Calculated properties

amorphous InGaZnO_x (In/Ga/Zn molar ratio 2/1/3), In atom (with a share of the trapped electrons; neighbours O at 2.16, 2.20, 2.25 and 2.29 Å; nearest metal Ga at 2.70 Å; 5.56 Å from the defect) at an O vacancy holding one H (charge -1; as H on metal; the missing O was bonded to 2 In, 1 Ga and 1 Zn; nearest metals In at 2.0 Å, In at 2.2 Å, Zn at 2.5 Å, Ga at 3.0 Å and Zn at 3.1 Å) by r²SCAN ΔSCF (remark: not checked against measurements; a learned potential made the glass; metals trap two of the electrons, and in HSE06 such forms are almost never as stable as charge +1; without the cell's charged background, about 0.2 eV higher per unit of positive charge) => In 3d chemical shift in binding energy, referenced to the average of all In sites in the defect-free film -0.35 eV